Calculated properties

According to PBE, a (001)-oriented surface of hafnium germanate (space group I4<sub>1</sub>/a) (7.9 Å thick film) has a surface energy γ of 0.92 J m⁻².

At the PBE level, a (111)-oriented surface of Sr<sub>2</sub>CoH<sub>6</sub> (space group Fm-3m) (8.6 Å thick film) shows a work function Φ of 1.34 eV.

At the r2SCAN level, a neutral Cu vacancy defect (Vac<sub>Cu</sub>) (site 2 of 4) in InCu<sub>7</sub>O<sub>4</sub> (space group C2/m) (pure-element reservoirs, 24-atom supercell) shows a formation energy E<sub>f</sub> of 0.52 eV.

According to PBE, a (10-10)-oriented surface of AuCu<sub>3</sub>Sn<sub>4</sub> (space group P-3m1) (3.7 Å thick film) has a DOS near E<sub>F</sub> (about ±0.2 eV) of 0.527 states/eV per atom.

At the LDA level, a (110)-oriented surface of aluminum orthotantalate (space group I4<sub>1</sub>md) (4.6 Å thick film) shows an EA of 4.45 eV.

At the PBEsol level, MnFeCo<sub>5</sub>Ni (space group P4/mmm) shows a DOS near E<sub>F</sub> (about ±0.4 eV) of 1.388 states/eV per atom, a spin polarization near the Fermi level of -2.44 % and a largest atomic spin magnetic moment of 2.585 μB.

According to HSEsol, a sheet of ScSbSeTe2 has a theoretical VBM–CBM gap of 1.14 eV.

According to revPBE, a (11-20)-oriented surface of NaBiSSe (space group R3m) (6.2 Å thick film) has an EA of 3.80 eV.